First-principles data

Calculations on the (110) surface of Hf5In [P4/mmm, #123] (8.8 Å slab) with rev-vdW-DF2 yield a DOS near EF (about ±0.2 eV) of 1.185 states/eV per atom. Calculations on the (100) surface of Ag2CuSbSe4 [I-42m] (14.3 Å film) with PBEsol yield a surface energy σ of 0.5 J m-2. Calculations on the (10-11) surface of Ag7In6 [R-3m, #166] (14.4 Å slab) with r2SCAN+D4 yield an E_vac − EF of 4.2 eV. With HSE12s, we obtain for the (010) surface of NaSnF2Br [P2_1/m, #11] (8.1 Å slab) (remark: doubtful: it includes the strain energy of another functional's geometry) a surface energy σ of 0.2 J m-2. Calculations on the (010) surface of Pt2B [Fddd, #70] (6.4 Å slab) with PBEsol yield a surface energy σ of 1.8 J m-2. Calculations on Co3Pd2 [P6_3/mmc, #194] with HSEsol yield a DOS near EF (about ±0.4 eV) of 0.351 states/eV per atom, a spin polarisation in the vicinity of the Fermi level of -34.12 % and a largest atomic spin magnetic moment of 2.243 Bohr magnetons. With HISS+SOC, we obtain for the (100) surface of MoRu2Ni [Imm2, #44] (8.1 Å slab) a calculated bandgap of 0.0 eV. Calculations on the (100) surface of SrPdMnGe2 [I-4m2, #119] (6.4 Å slab) with PBEsol+DMFT yield a highest long-lived on-site d-electron moment in the paramagnetic (PM) phase of 3.462 Bohr magnetons and a largest unscreened (instantaneous) d-shell local moment of 3.605 Bohr magnetons. With HISS, we obtain for In substituting for Ga (site 2 of 5) in Ga5AlAs4Sb2 [Pmm2] (1 in 10) a calculated largest gap near EF of 1.307 eV and a calculated gap between the highest occupied and lowest unoccupied levels of 1.307 eV. Calculations on the (110) surface of Co2Pd2Ni [I4mm] (5.5 Å film) with PBEsol yield a DOS near EF (about ±0.2 eV) of 1.270 states/eV per atom, a spin polarisation in the vicinity of the Fermi level of -67.32 % and a largest atomic spin magnetic moment of 2.008 Bohr magnetons. Calculations on the (010) surface of VMoAs4 [Cm, #8] (6.5 Å slab) with PBEsol yield a calculated bandgap of 0.0 eV. Calculations on a neutral interstitial hydrogen atom in BaRh2B2 [I4/mmm, #139] (pure-element reservoirs, 25-atom supercell) with optB88-vdW (remark: doubtful: it includes the strain energy of another functional's geometry) yield an energy of formation of -0.5 eV. With optB88-vdW, we obtain for In substituting for Mg in Mg3Rh3Ge [R-3m] (1 in 12) a DOS near EF (about ±0.4 eV) of 0.300 states/eV per atom. With HSE06, we obtain for the (11-20) surface of KZnP [P6_3/mmc, #194] (8.1 Å slab) a calculated lowest direct band-gap energy E_dir of 2.070 eV. Calculations on a (110)-oriented film of LiCaCoH6 (thickness ~9 Å, F replacing the outermost H atoms) with r2SCAN yield an E_vac − E_CBM of 3.1 eV. Calculations on an iodine-on-selenium substitution (next to 1 Ba, 3 Sn and 2 Sr) in BaSrSn2Se4 [P2/m, #10] (1 in every 16 substituted) with r2SCAN yield a calculated largest gap near EF of 1.197 eV and a calculated gap between the highest occupied and lowest unoccupied levels of 0.000 eV. Calculations on a neutral germanium monovacancy in CsGeBrI2 [P1, #1] (30-atom supercell) with PBEsol yield a mean radial displacement of the defect's first coordination shell (positive outward) of 0.098 Å and a largest displacement magnitude among host-lattice atoms of 0.324 Å. Calculations on the (110) surface of La2Si2O7 (lanthanum disilicate) [C2/m, #12] (5.7 Å slab) with r2SCAN+D4 yield an E_vac − E_CBM of 1.3 eV. Calculations on the (001) surface of Pb2HgF6 [Immm, #71] (12.2 Å slab) with r2SCAN yield an ionization potential (IP) of 6.6 eV. With LDA, we obtain for the (100) surface of InSeO3F [P-1, #2] (8.2 Å slab) (remark: doubtful: it includes the strain energy of another functional's geometry) a surface energy σ of 0.5 J m-2. Calculations on the (001) surface of Pt2AuZn6 [C2/m] (15.7 Å film) with r2SCAN+SOC (remark: doubtful: it includes the strain energy of another functional's geometry) yield a surface energy σ of 1.1 J m-2. Calculations on Fe3Ni5 [R3m, #160] with PBEsol yield a unit-cell parameter a of 2.464 Å, a lattice parameter c of 48.74 Å, a D_calc of 8.959 g/cc, an average nearest-neighbor distance of 2.459 Å and a minimum interatomic distance of 2.448 Å. Calculations on Zr5Fe4Co [P4/mmm, #123] with HSE06 yield a net magnetization of 0.7 μB/atom. Calculations on an arsenic-on-carbon substitution in Sn2Si5C [Pm, #6] (1 in every 4 substituted) with r2SCAN yield a unit-cell parameter a of 6.690 Å, a b of 3.961 Å, a lattice parameter c of 6.838 Å, an avg. dopant–NN distance (4 neighbors) of 2.654 Å and a volume change per atom of 4.045 %. With r2SCAN, we obtain for La2FeIr4Ge3 [P-4m2] (remark: not the ground state) a unit-cell parameter a of 4.231 Å and a lattice parameter c of 10.33 Å. Calculations on the (10-10) surface of Y6GaSb2 [P-62m, #189] (14.1 Å slab) with PBEsol yield a DOS near EF (about ±0.2 eV) of 1.304 states/eV per atom. Calculations on Cu3Mo2O9 [P-1] with r2SCAN yield an enthalpy of formation of -1.5 eV atom⁻¹. With r2SCAN, we obtain for a neutral lead monovacancy in CaPtPb2O6 [Cmmm, #65] (30-atom supercell) a DOS near EF (about ±0.4 eV) of 0.537 states/eV per atom. Calculations on ordered Sn0.6Si0.4 [Cm, #8] with r2SCAN yield a DOS near EF (about ±0.4 eV) of 0.068 states/eV per atom. With r2SCAN, we obtain for V2FePt3 [Cmmm, #65] (remark: not the ground state) a unit-cell parameter a of 3.826 Å, a b of 11.44 Å, a lattice parameter c of 3.831 Å, a D_calc of 14.71 g/cc, an average nearest-neighbor distance of 2.675 Å and a minimum interatomic distance of 2.647 Å. With PBEsol, we obtain for a neutral Nb vacancy in Nb3Bi [Pm-3n] (32-atom cell) a DOS near EF (about ±0.4 eV) of 0.708 states/eV per atom. Calculations on the (110) surface of Mg5Hf3 [P4/mmm, #123] (4.4 Å slab) with HSE06 (remark: doubtful: it includes the strain energy of another functional's geometry) yield a surface energy σ of 1.1 J m-2.